PBE+D3 run on triclinic gallium aluminum oxide (GaAlO3) (P1, triclinic), neutral oxygen vacancy (site 3 of 6), 30-atom cell, from the pure elements (remark: doubtful: it includes the strain energy of another functional's geometry) finished: E_form = 3.68 eV
GGA-PBE run on tetragonal Pt-Pd compound PtPd2 (I4/mmm, tetragonal), neutral palladium vacancy, 27-atom cell, Pt-rich finished: E_form = 1.15 eV
PET-OMat-S (machine-learned potential) run on hexagonal WSeTe (P-6m2, hexagonal), neutral interstitial selenium, 24-atom cell, from the pure elements (remark: doubtful: it includes the strain energy of another functional's geometry) finished: E_form = 3.27 eV
PET-OMat-S (machine-learned potential) run on cubic indium telluride (In3Te4) (Fd-3m, cubic), neutral indium vacancy (4-fold site), 28-atom cell, In-rich finished: E_form = 0.22 eV